Compound	Symmetry	Case	Method	Result
InSe	P6$_{3}$/mmc, #194	hexagonal wurtzite as starting point	r2SCAN+SOC	density of states within about 0.2 eV of the Fermi energy 0.477 states/eV per atom; average Fermi velocity 6.223 10⁵ m/s
Sc$_{6}$AsN$_{5}$	P31m, #157	under biaxial strain of -0.5% in the (0001) plane	HSE06	calculated lowest direct bandgap 2.753 eV; strain energy E$_{s}$ 0.355 meV/atom; average in-plane stress (tensile positive) -0.751 GPa
Sr4SeTe3	Cmmm	-	PET-MAD-S 1.6 (machine-learned potential)	incompressibility 37 GPa
MoVPt2Se8	P2	-	rev-vdW-DF2	enthalpy of formation -0.43 eV atom⁻¹
TiPt$_{2}$S$_{3}$Se$_{3}$	P3m1, #156	under biaxial strain of -1.6% in the (0001) plane	HSE06+D3	cell length a 3.510 Å; unit-cell parameter c 17.26 Å; ρ 6.953 g cm⁻³; average nearest-neighbour interatomic distance 2.421 Å; shortest Pt–neighbor distance in the first coordination shell 2.377 Å; d$_{max}$ from Pt to its first coordination shell 2.453 Å
CaInCl6	Fm-3m	-	r²SCAN	ρ 2.147 g cm⁻³; average nearest-neighbour interatomic distance 2.532 Å; cell length a 10.44 Å; ⟨d⟩ from the Cl site to its 2 NNs 2.610 Å
B$_{6}$As$_{5}$Sb	Cm, #8	under biaxial strain of -2% in the (001) plane	GGA-PBEsol	cell volume per atom 13.9 Å³ per atom
Ti3Ru2Al	P4/mmm	on the lattice of Ti3Cu2Al	HSE06	c$_{33}$ 197.5 GPa; c$_{44}$ 75.91 GPa; Poisson's ratio from the Hill-averaged bulk and shear moduli 0.297; longitudinal wave speed c$_{L}$ in a polycrystal 6.299 km s⁻¹; S-wave velocity of the polycrystalline material 3.385 km s⁻¹; elastic Debye temperature θ$_{D}$ 457.8 K